First-principles data

We ran r2SCAN on the (10-10) surface of wurtzite BeO (space group P63mc) (ending in BeO over BeO) and found that its E − E_VBM of occupied surface states is 0.24 eV, its unoccupied surface-state position below the conduction band edge is 1.86 eV and its tensile surface stress τ averaged over in-plane directions is -0.9 N/m.
When the (1 0 0) surface plane of orthorhombic RbVO₃ (rubidium metavanadate) (space group Pbcm) (top layer Rb, then O) is calculated with r2SCAN, the surface energy is 0.38 J m⁻².
When Ba on Hf's site next to Si on Hf's site in monoclinic HfO2 (space group P21/c) is calculated with HSE06, the metastable (-1/-2) double acceptor level above the valence band is 1.84 eV and the metastable (-1/-2) double acceptor level below the conduction band is 3.85 eV.
We ran r2SCAN with HSE06 band edges on O on As's site in MgSiAsP (space group I212121) and found that its full width at half maximum of the emission band at 300 K for hole capture at charge 0 is 0.39 eV.